An O atom (bonded to 2 Hf at 2.00 to 2.20 Å and 1 Ta at 2.02 Å; 3.7 Å from the defect's centre; 1.8 Å into the monoclinic HfO2(001) from the electrode's outer plane) at Al on Hf's site (3.2 Å into the monoclinic HfO2(001) from the electrode's outer plane) in a stack of TaN(001)/m-HfO2(001)/TaN(001) MIM structure was studied in r2SCAN ΔSCF (remark: atoms' shifts narrowly missed their lab check; one small model of the interface; the stack has a lower, rebuilt form; includes a wider rearrangement of the stack; atoms move off their sites; the shift's zero is unsure by a few tenths of an eV), where its core-level O 1s binding-energy shift (relative to the mean line 3 to 5.5 Å from the metal in the monoclinic HfO2(001) without the defect) equals -0.67 eV. Within HSE06 ΔSCF on r2SCAN geometries, the O atom (of those within 4 Å) whose 1s level changes most at interstitial H (charge -1) in amorphous In-Zn mixed oxide with a molar In-to-Zn ratio of 5:1 (remark: not checked against measurements; a learned potential made the glass; without the cell's charged background, about 0.2 eV higher per unit of positive charge; some sites aren't minima in HSE06; some sites include a lasting rearrangement of the glass; most sites probably have a lower form) is found to have a core-level O 1s binding-energy shift (relative to its element's mean in the defect-free film, mean over 30 sites) of -0.30 eV, a core-level O 1s binding-energy shift (relative to its element's mean in the defect-free film, lowest of 30 sites) of -1.03 eV, a core-level O 1s binding-energy shift (relative to its element's mean in the defect-free film, highest of 30 sites) of 0.42 eV, a core-level O 1s binding-energy shift (relative to its element's mean in the defect-free film, mean over the 11 sites where it's bonded to 3 In) of -0.53 eV, a core-level O 1s binding-energy shift (relative to its element's mean in the defect-free film, mean over the 9 sites where it's bonded to 3 In and 1 Zn) of -0.13 eV and a core-level O 1s binding-energy shift (relative to its element's mean in the defect-free film, mean over the 7 sites where it's bonded to 4 In) of -0.13 eV. An O atom (bonded to 3 Hf at 2.05 to 2.20 Å; 3.4 Å from the defect's centre; 1.9 Å into the amorphous HfO2 from the interface) at a Ge dangling bond (backed by three Ge) (charge -1; 0.2 Å into the Ge from the interface) in a stack of HfO2 on Ge(001) was studied in r2SCAN ΔSCF on HSE06 geometries (remark: atoms' shifts narrowly missed their lab check; one small model of the interface; includes a wider rearrangement of the stack), where its core-level O 1s binding-energy shift (relative to the same atom without the defect) equals 0.16 eV. An O atom (bonded to 3 Al at 1.80 to 1.87 Å; 2.6 Å from the defect's centre; 2.8 Å into the amorphous Al2O3 from the interface at the Si face (0001) of 4H-SiC) at interstitial H (charge -1; 2.8 Å into the amorphous Al2O3 from the interface at the Si face (0001) of 4H-SiC) in a stack of Al2O3/4H-SiC(0001) was studied in r2SCAN ΔSCF on HSE06 geometries (remark: atoms' shifts narrowly missed their lab check; one small model of the interface; includes a wider rearrangement of the stack; atoms move off their sites), where its core-level O 1s binding-energy shift (relative to the same atom without the defect) equals -1.36 eV. An O atom (in CHCuO2; bonded to C and Cu; one of 2 alike) of the adsorbed product of the step O-Cu(hfac)* + HCOOH → O-Cu(O2CH)* + Hhfac (earlier: Cu(hfac)2 binds at O-H and loses hfac as Hhfac) on (101) face of alpha-cristobalite SiO2 carrying 4.9 hydroxyls per square nanometre as single silanols (at a coverage of 0.61/nm²) was studied in PBEsol ΔSCF on r2SCAN+rVV10 geometries (remark: not checked against measurements; the product may have lower forms), where its core-level O 1s binding-energy shift (relative to O bonded to C in gaseous HCOOH) equals -1.07 eV. Within HSE06 ΔSCF on r2SCAN geometries, an O atom (neighbours Ga at 1.86 Å (which has 4 O), In at 2.05 Å (5 O), In at 2.16 Å (5 O)) in amorphous oxide with a metal composition of In:Ga:Zn = 1:4:1 (melt-quench model no. 7, without defects) (remark: not checked against measurements; a learned potential made the glass) is found to have a core-level O 1s binding-energy shift (relative to its element's mean in the defect-free film) of 0.05 eV. Within PBEsol ΔSCF on HSE06 geometries, an O atom (bonded to 1 Ga at 1.80 Å, 1 In at 2.07 Å and 1 Zn at 2.16 Å; 4.2 Å from the defect's centre; 5.0 Å into the amorphous InGaZnO4 from the interface) at C on O's site with added H (charge +7; 2.8 Å into the amorphous InGaZnO4 from the interface) in a stack of a-Al2O3-coated a-InGaZnO4 (remark: atoms' shifts narrowly missed their lab check; one small model of the interface; includes a wider rearrangement of the stack; an unsure alignment; atoms move off their sites) is found to have a core-level O 1s binding-energy shift (relative to the mean line inside the amorphous InGaZnO4 without the defect) of 0.55 eV, an initial-state part of the O 1s shift (relative to the mean line inside the amorphous InGaZnO4 without the defect) of 0.52 eV and a final-state (screening) part of the O 1s shift (relative to the mean line inside the amorphous InGaZnO4 without the defect) of 0.03 eV. Within r2SCAN ΔSCF, an O atom (neighbours Ga at 1.83 Å (which has 5 O), Ga at 1.89 Å (5 O), Zn at 1.98 Å (4 O); 2.36 Å from the defect) at an O vacancy with one H 2.3 Å away (charge -1; as H on metal; the missing O was bonded to 1 In, 2 Ga and 1 Zn; the metals nearest to the vacant site are Ga at 1.6 Å, In at 1.7 Å, Ga at 2.5 Å, Zn at 2.6 Å and In at 3.7 Å) in amorphous In-Ga-Zn oxide (In:Ga:Zn = 1:2:1) (remark: not checked against measurements; a learned potential made the glass; metals trap two of the electrons, and in HSE06 such forms are almost never as stable as charge +1; without the cell's charged background, about 0.2 eV higher per unit of positive charge) is found to have a core-level O 1s binding-energy shift (relative to its element's mean in the defect-free film) of -0.41 eV. Within HSE06 ΔSCF on r2SCAN geometries, an O atom (neighbours Ga at 1.89 Å (which has 4 O), In at 2.10 Å (5 O), In at 2.18 Å (6 O), In at 2.33 Å (5 O); 2.7 Å from the defect) at interstitial H (charge -1; as H on metal; nearest metals In at 1.9 Å, In at 2.0 Å, Zn at 2.3 Å, Zn at 2.8 Å and In at 3.2 Å) in amorphous oxide with a metal composition of In:Ga:Zn = 3:1:2 (remark: not checked against measurements; a learned potential made the glass; usually not the lowest form at this charge; without the cell's charged background, about 0.2 eV higher per unit of positive charge) is found to have a core-level O 1s binding-energy shift (relative to its element's mean in the defect-free film) of 0.22 eV.